Computed values

Calculations on the fluorine interstitial (F_i) in AlCTi2 (P63/mmc, No. 194) (most favorable position, F surrounded by 3 Al and 2 Ti atoms, with respect to F in gaseous F2) with RPBE on rescaled r²SCAN geometries (remark: not checked against measurements) yield a solution energy (without zero-point energy) of -2.58 eV and a solution energy (with zero-point energy from r2SCAN) of -2.57 eV. With r2SCAN, we obtain for a Ga atom (bonded to 4 O; 2.67 Å from the defect) at interstitial H (charge -1; as H on metal; nearest metals Ga at 1.5 Å, Ga at 2.6 Å, Ga at 2.7 Å, In at 2.8 Å and Ga at 3.1 Å) in amorphous indium-gallium oxide (1:5 In:Ga) (remark: not checked against measurements; a learned potential made the glass; usually not the lowest form at this charge; includes a lasting rearrangement of the glass; without the cell's charged background, about 0.2 eV higher per unit of positive charge; with the core hole its sign may differ) an initial-state Ga 1s binding-energy shift (relative to its element's mean in the defect-free film) of -0.19 eV and an initial-state Ga 1s binding-energy shift (relative to the same atom without the defect) of 0.03 eV. With HSE06, we obtain for a vacancy–nitrogen defect pair (VGa–NO) in β-gallium(III) oxide (C2/m, No. 12) (Ga site with 4 O neighbours at a mean 1.84 Å and O site with 3 Ga neighbours at a mean 1.87 Å, magnetic moment 1 μ_B at q = -1 and 0 μ_B at q = -2, metastable configuration at q = -2) (remark: one charge is never the lowest (negative U); the host also self-traps holes; such energies were too low in their lab check) a vertical emission energy if radiative (hole capture at charge -2) of 2.13 eV. With r2SCAN, we obtain for interstitial copper diffusion in cubic scandia (path: the lowest for long-range travel, charge +2) (remark: a rival form or path lies close; the supercell may bias an open shell's anisotropy; not checked against measurements) a slope of the migration barrier with tensile biaxial strain in the (001) plane (minimum over orientations) of -86 meV/%, a slope of the migration barrier with tensile biaxial strain in the (001) plane (maximum over orientations) of 32 meV/%, a slope of the migration barrier with tensile strain under uniaxial stress along [110] (minimum over orientations) of -79 meV/% and a slope of the migration barrier with tensile strain under uniaxial stress along [110] (maximum over orientations) of 55 meV/%. With RPBE, we obtain for the Cr atom at the Mo/Ta coincidence interface with Mo(110) ∥ bcc Ta(110) (areal solute density 1/0.63 nm⁻², commensurate 9:8 surface cells, θ = 19.5°, ε(Ta) = 1.1%, 1.1%) (remark: not checked against measurements; an idealized interface, with no sites tried inside the Ta; an atom of the conductor has entered the other material) a segregation energy from a substitutional site in bulk Mo (negative if bound) (most stable site) of -0.27 eV. Calculations on one Sn adatom at the A step of Pt(111), the step with a square microfacet with transition-state theory on PBEsol (remark: the same calculation in r2SCAN+rVV10 missed its lab check on barriers) yield a rate per path of hopping on the terrace (25 °C) of 1.4e+09 s⁻¹, a rate per path of hopping on the terrace (100 °C) of 6e+09 s⁻¹, a rate per path of hopping on the terrace (250 °C) of 3e+10 s⁻¹ and a rate per path of hopping on the terrace (400 °C) of 7.4e+10 s⁻¹. With binary-encounter-Bethe (BEB) theory on Hartree-Fock orbitals with an ωB97M-V threshold, we obtain for gaseous InF2Br (name: bromodifluoroindium) (remark: this method missed its lab check) a peak total electron-impact ionization cross section of 8.76 Å². With optB88-vdW//rev-vdW-DF2, we obtain for the reaction CH3CHCHC(CH3)O* → CH3CCHC(CH3)O* + H* on Co/Si-terminated CoSi2(110) (remark: the same calculation in rev-vdW-DF2 missed its lab check) an activation barrier from the adsorbed reactant of 0.98 eV and an energy of the transition state relative to the gas-phase reactant of -1.21 eV. Calculations on the reaction GeH4(g) + H* → GeH3* + H2(g) (exchange with a surface group; the molecule's Ge atom gives one of its own H atoms to the leaving group, and takes the surface's) at a surface N atom on hydrogen-covered GaN(000-1) (fractional H surface coverage 0.75, slab supercell with 1.05 nm² surface area per side) with ωB97M-V//r²SCAN+rVV10 (remark: not checked against measurements) yield an adsorption energy before reaction (negative if bound) of -0.37 eV, a reaction energy (from the separated reactants to the separated products) of 0.05 eV, a reaction energy (from the separated reactants to the adsorbed products, before desorption) of 0.02 eV and a desorption energy of the gaseous product of 0.03 eV. With r²SCAN-D4/SMD//B3LYP-D4, we obtain for the solution-phase reaction H3PO4 + Hf(OH)(OSiH3)3 → P(O)(OH)2(OHf(OH)(OSiH3)2) + SiH3(OH) (solvent: water) (1 molar in pure water, molecules treated as undissociated, explicit solvent omitted) (remark: checked against only a few measurements) a Gibbs energy of reaction at 25 °C of -1.9 kJ/mol. With ωB97M-V//r²SCAN+rVV10 with a CCSD(T) cluster correction, we obtain for the ligand transfer F* + HBr → Br* + HF, which hands Br to a top Si atom (originally bonded to 3 N and 1 F) on β-Si3N4(0001) with 6.0 F and 6.0 NH per nm² (1.50 nm² cell) (remark: r2SCAN+rVV10 missed its lab check on barriers) an activation barrier (from the adsorbed state) of 2.40 eV, a transition-state energy (relative to the separated reactants) of 2.13 eV, a reverse barrier (from the adsorbed products) of 1.62 eV and an overall barrier (largest rise from any state to a later one, desorption included) of 2.40 eV. Calculations on atomic H on Al–Co-terminated CoAl(110) in the presence of 7.7 adsorbed CH3 per nm² (lateral cell area: 0.91 nm²) with r²SCAN+rVV10//rev-vdW-DF2 (remark: the same calculation in rev-vdW-DF2 missed its lab check on clean surfaces; the slab's lower magnetic state isn't used) yield a formation energy (against H2(g)) of -0.62 eV and a change in adsorption energy from the clean surface (positive if weaker) of 0.23 eV. With transition-state theory on r²SCAN on r²SCAN+rVV10 geometries, we obtain for one Ne atom in non-crystalline LaAlO3 (remark: not checked against measurements; a learned potential made the glass; uncertain by an order of magnitude or more; a real film may be far more permeable; in some cells the top is approximate, as no saddle converged) a log10 of the permeability in mol/(m s Pa) (dilute gas, 25 °C, median over 5 cells) of -47.4, a log10 of the permeability in mol/(m s Pa) (dilute gas, 200 °C, median over 5 cells) of -35.1 and a log10 of the permeability in mol/(m s Pa) (dilute gas, 400 °C, median over 5 cells) of -28.8. With rev-vdW-DF2 on r²SCAN+rVV10 geometries, we obtain for the reaction Zn-O + CH3OH → Zn-OCH3 + H-O of one molecule with one Zn-O bond in non-crystalline InGaZnO4 (Zn–O scission at a site chosen as representative, 1.99 Å bond, target Zn bound to 5 O, leaving-group O shared by 3 Zn and 1 Ga at 101°, 105° and 132° to the cleaved bond) (remark: not checked against measurements; a learned potential made the glass; other bonds change too; the search is unsure in glasses with a metal) an energy of the molecule beside the bond before it reacts (relative to the free gas and the empty glass) of 3.58 eV. Calculations on the reaction O-SbI2* + H2O → O-SbI(OH)* + HI (co-reactant's ligand exchange; following O-H* + SbI3 → O-SbI2* + HI; the grafted Sb is bonded to one O of the surface) on OH-terminated α-cristobalite SiO2(101), 4.9 single SiOH/nm² (lateral cell area of 1.63 nm²) with transition-state theory on rev-vdW-DF2//r²SCAN+rVV10 (remark: r2SCAN+rVV10 missed its lab check on barriers; a lower path may exist; the products lie above the transition state) yield a log10 of the rate constant of crossing the barrier in s⁻¹ (from the adsorbed state, 300 °C) of 3.8 and a log10 of the rate constant of crossing the barrier in s⁻¹ (from the adsorbed state, 400 °C) of 5.0. Calculations on the reaction Ir(C2H4)2Cp(g) + 11/4 O3(g) → Ir(s) + 3/4 CpH(g) + 2 C2H4(g) + 5/4 CO2(g) + 11/4 O2(g) + 1/4 H2O(g) with RPBE//rev-vdW-DF2 (remark: this method missed its lab check, putting depositions too far uphill) yield an electronic reaction energy of -10.00 eV, a reaction free energy with each gas at 1 bar (200 °C) of -12.43 eV, a reaction free energy with each gas at 1 bar (300 °C) of -12.92 eV and a reaction free energy with each gas at 1 bar (400 °C) of -13.40 eV. With CCSD(T)//ωB97X-D3(BJ), we obtain for Ta(NH2)2Br3 + NH3 → Ta(NH2)3Br2 + HBr (gas-phase protonolysis) (remark: the same calculation in ωB97M-V missed its lab check on activation energies; the saddle lies below the separated products; its basis overbinds saddles with such heavy atoms, so the barrier is probably too low) an activation enthalpy at 298 K (from separated reactants, singlet path) of 29.3 kJ/mol. Calculations on randomly placed interstitial B atoms in cobalt (P63/mmc, No. 194) (defect-to-lattice-site ratio 3.1:100, initial spin moments aligned parallel) with PBEsol yield a typical distance from B to the nearest B of 4.65 Å, a typical distance from B to the nearest Co of 1.87 Å and a typical distance from Co to the nearest Co of 2.40 Å. Calculations on the gas-phase protolysis Hf(N(CH3)2)4 + CH3OH → Hf(N(CH3)2)3(CH3O) + HN(CH3)2 with ωB97X-D3(BJ) yield a Hf-N distance (reacting bond in the first reactant) of 2.05 Å, a Hf-N Mayer bond order (reacting bond in the first reactant) of 1.04, a Hirshfeld charge on the Hf in the first reactant of 0.70 e, a H-O distance (reacting bond in the second reactant) of 0.96 Å and a H-O Mayer bond order (reacting bond in the second reactant) of 0.98. Calculations on chd adsorbed on Ru(0001) precovered with 0.6 cymene per nm² (1.59 nm² cell, chd: 1,3-cyclohexadiene, cymene: p-cymene) with r²SCAN+rVV10//rev-vdW-DF2 (remark: the same calculation in rev-vdW-DF2 missed its lab check on clean surfaces; the clean surface's cell may differ in width) yield a change in adsorption energy from the clean surface (positive if weaker) of 0.36 eV. Calculations on In on Hf's site next to interstitial Li in monoclinic HfO2 (P21/c) (charge -1, spin 1/2, about C1 symmetry, nucleus: O with 4 Hf at 2.12 to 2.28 Å, 2.14 Å from the atom with the most spin) with r²SCAN on HSE06 geometries (remark: this charge is never the stable one) yield a quadrupole coupling eQVzz/h of ¹⁷O of -0.50 MHz and a net spin on the atom (in its Voronoi cell) of 0.081 electrons. Calculations on the etch step (*GeH)(*Si)2Si(OH) + H2O(g) + H2O(g) → (*Si)2Si(OH)2 + *GeH2 + H2O(g) (H2O breaking the Si-Ge dimer bond, with a second H2O as the proton's relay) on Si0.5Ge0.5(100), with OH on each dimer's Si and H on its Ge, on alternate sides of the row (at the Si that starts bonded to O at 1.66, Si at 2.35, Si at 2.36 and Ge at 2.47 Å, whose 2.47 Å bond breaks, 1.22 nm² cell) with RPBE//r²SCAN+rVV10 (remark: r2SCAN+rVV10 missed its lab check on barriers; one random arrangement of the alloy) yield an activation barrier (from the adsorbed state) of 1.41 eV, a transition-state energy (relative to the separated reactants) of 0.85 eV and a reverse barrier (from the adsorbed products) of 1.24 eV. With r²SCAN on r²SCAN+rVV10 geometries, we obtain for a Cl atom (bonded to Si of the surface; one of 2 alike) of reacted WCl5 (split into Cl3W (on Si) and 2 × Cl (on Si)) on bare Si(100), with buckled dimers (p(2×2)) (coverage 0.85 per nm²) (remark: other products may be lower) a Bader charge of Cl (ground state) of -0.76 e, a Bader charge of Cl (with the core hole, counting its charge) of -0.02 e, an adsorbate's gain of Bader electrons with the core hole (which overstates the charge transfer) of 0.15 and a range of the initial-state Cl 2p3/2 shifts over the like atoms (highest less lowest) of 0.08 eV. With optB86b-vdW on r²SCAN geometries, we obtain for Be migration by the interstitial mechanism in TaN (P-6m2) (remark: not checked against measurements) a migration barrier (within the (001) plane) of 4.21 eV, a upper bound on the migration barrier (in all three dimensions) of 5.43 eV and a solution energy at the highest saddle (against bulk Be) of 7.28 eV. With RPBE//rev-vdW-DF2, we obtain for the reaction Al(hfac)(CH3)2* → Al(hfac)(CH3)* + CH3* on Rh(111) (hfac: hexafluoroacetylacetonate) an energy of the transition state relative to the gas-phase reactant of 0.35 eV. Calculations on SiH3N(C(CH3)(NCH(CH3)2))(CH(CH3)2) adsorbed on Cu(111) with detailed balance with unit sticking on rev-vdW-DF2 (remark: this method missed its lab check on binding energies; a lower, chelated state may have been missed) yield a log10 of the desorption rate constant in s⁻¹ (200 °C) of 9.8, a log10 of the desorption rate constant in s⁻¹ (300 °C) of 11.5 and a log10 of the desorption rate constant in s⁻¹ (400 °C) of 12.6. With r2SCAN, we obtain for an O atom (bonded to 2 Ga and 1 Zn; 3.68 Å from the defect) at an O vacancy (charge +2; the missing O was bonded to 1 Ga and 3 Zn; nearest metals Zn at 2.2 Å, Zn at 2.4 Å, Zn at 2.8 Å, Ga at 2.9 Å and Ga at 3.1 Å) in amorphous Ga-Zn oxide (Ga:Zn = 1:5) (remark: such values missed their lab check; a learned potential made the glass; includes a lasting rearrangement of the glass) a quadrupole coupling C_Q of ¹⁷O of 5.47 MHz and a field-gradient asymmetry η of 0.68. With HISS, we obtain for interstitial Si near the interface of SiO2 on Si(001) (model 3) (depth of 1.0 Å in amorphous SiO2 from interface 1, 3 O neighbor(s) in charge state +2, 1 H and 3 Si neighbor(s) in charge state 0) (remark: one site in one model; one charge is only metastable; the defect moves or rebonds away from this site; the same calculation in HSE06 missed its lab check) a transition level above valence band of Si (+2/+1) of -0.16 eV. With r2SCAN, we obtain for the recoil ejection of AlF from the surface of rearranged form of amorphous Al2O3 with OH, then modified (added HF: 3.6 per nm²) (kick along the outward normal to the group AlF as a whole with ligands that it shared with its neighbours, which has 5 Al-O and 1 F-Al bonds to the surface and whose Al lies 3.63 Å below the highest atom, 1.11 nm² cell at 0 K) (remark: a learned potential made the glass) a mean Bader charge of the O bonded to it (before the kick) of -1.63 e. Calculations on N(CH3)2 group transfer from adsorbed Al(N(CH3)2)Cl2 to the Al-terminated NiAl(100) surface leaving adsorbed AlCl2 with r²SCAN+rVV10//rev-vdW-DF2 (remark: this method puts whole depositions too far uphill) yield a reaction energy (each species adsorbed separately) of 0.35 eV. With transition-state theory on RPBE//r²SCAN+rVV10, we obtain for the ligand transfer F* + Hacac → acac* + HF, which hands acac to a top Ga atom (originally bonded to 5 F) on non-crystalline GaF3 (A = 1.39 nm² per surface cell) (remark: r2SCAN+rVV10 missed its lab check on barriers; a lower path may exist; one site of one small amorphous model; the products lie above the transition state) a log10 of the rate constant of crossing the barrier in s⁻¹ (from the adsorbed state, 150 °C) of 4.9, a log10 of the rate constant of crossing the barrier in s⁻¹ (from the adsorbed state, 250 °C) of 6.5 and a log10 of the rate constant of crossing the barrier in s⁻¹ (from the adsorbed state, 350 °C) of 7.5. With HSE06 on r²SCAN geometries, we obtain for 3C-SiC (space group F-43m) doped with 1.5×10²¹ cm⁻³ Mg occupying 3.12% of the C sites (neutral dopant in a 3m configuration, repeated periodically, cell clamped at the dopant-free r2SCAN lattice, SO coupling ignored) (remark: not checked against measurements; another form is close in energy, and other methods may prefer it) a theoretical mean energy of the lowest impurity band in the gap (above the valence band edge) of 1.40 eV, a theoretical bottom of the lowest impurity band in the gap (above the valence band edge) of 1.31 eV, a theoretical top of the lowest impurity band in the gap (above the valence band edge) of 1.81 eV, a filling of the lowest impurity band in the gap of 100 %, a share on Mg of the lowest impurity band in the gap of 4 % and a share on Mg's neighbors of the lowest impurity band in the gap of 42 %.